Calculated properties

cubic Ir (iridium) (Fm3̄m, cubic), (111) cleavage with F occupying interstitial sites on the fracture plane, fluorine sheet concentration 3.91/nm², equivalent to 1 in every 4 primitive planar cells, neutral supercell, to be split at an interlayer distance of 2.22 Å, F in the still intact crystal by r²SCAN (remark: r2SCAN probably overstates the clean faces' magnetism) => Bader charge of F -0.67 e, shortest F-Ir distance 1.913 Å, expansion normal to the sheet 0.63 Å